HSEsol predicts that the neutral N vacancy (site 4 of 4) in gallium aluminum nitride Ga5AlN6 in #25 (48-atom cell) has a calculated widest gap near the Fermi level of 2.802 eV, a calculated gap between filled and empty levels of 0.000 eV, a net spin moment of the cell of 1 μB and a largest spin moment on one atom of 0.147 μB.
DFT-PBEsol gives a neutral Zn interstitial in MgZn5SeTe5 in P3m1 (36-atom cell, from the pure elements) a formation energy of 1.72 eV.
rMS-RPBEl gives the (0001) face of Mo-Ru compound MoRu2 in #194 (19.6 Å film) a density of states within about 0.2 eV of the Fermi level of 1.023 states/eV per atom.
DFT-HSE06 gives the (100) face of cesium copper gold chloride Cs2CuAuCl6 in #139 (3.6 Å film) an electron affinity of 4.57 eV.
rev-vdW-DF2 gives Al2AsCuSe2 in #119 (remark: doubtful: it includes the strain energy of another functional's geometry) a formation energy of -0.58 eV per atom.
DFT (LDA) predicts that a 2D sheet of SiTe in #164 (2 layers) has a density of states within about 0.2 eV of the Fermi level of 0.146 states/eV per atom.
DFT-PBEsol predicts that SrAgCu2Sb2 in P-3m1 has a bulk modulus of 64 GPa.
DFT-PBEsol gives the thallium tin telluride Tl2SnTe5 in #69 (remark: doubtful: the k-mesh, or the interpolation on it, may be too coarse) a lattice constant a of 11.57 Å and a lattice constant b of 11.69 Å.
PET-MAD-S 1.6 (machine-learned potential) gives Cl4I2Rb2Te in #87 a shear modulus (Hill average) of 4.28 GPa, a Young's modulus (Hill average) of 11.16 GPa, an elastic constant C11 of 16.76 GPa, an elastic constant C12 of 3.25 GPa, an elastic constant C13 of 7.56 GPa and an elastic constant C33 of 15.06 GPa.
DFT (LDA) predicts that a neutral Sb interstitial in In4Al2P5Sb in P1 (48-atom cell, from the pure elements) (remark: doubtful: it includes the strain energy of another functional's geometry) has a formation energy of 3.44 eV.
r2SCAN+rVV10 predicts that NaMgCuF6 in P312 has a largest spin moment on one atom of 1.230 μB.
DFT-HSE06 gives Mo substituting for Ta in M-O4TaY in #15 (25% Mo) a lattice constant a of 6.960 Å, a lattice constant b of 10.97 Å, a lattice constant c of 5.044 Å, a mean distance from the doped site to its 4 nearest neighbours of 1.864 Å and a change in volume per atom of -0.199 %.
DFT-PBEsol gives Mn substituting for Al in NiAs-type AlAs (1 in 18) a substitution energy of 0.48 eV.
DFT-r2SCAN gives MgHgZn2Se4 in Cm a hole mass (harmonic mean over directions) of 0.393 m_e, a shear modulus (Hill average) of 20.48 GPa, a Young's modulus (Hill average) of 54.71 GPa, a Poisson's ratio (Hill average) of 0.336, a longitudinal speed of sound in a polycrystal of 3.873 km/s and a transverse speed of sound in a polycrystal of 1.924 km/s.
HLE17 predicts that Nb substituting for In in wolframite InO4Ta (1 in 4) has a net spin moment of the cell of 2.001 μB and a largest spin moment on one atom of 1.468 μB.
MACE-MPA-0 (machine-learned potential) predicts that an ordered In0.5Ga0.5As0.5Sb0.5(110) slab in #99 (8.1 Å film) has a surface energy of 0.20 J/m².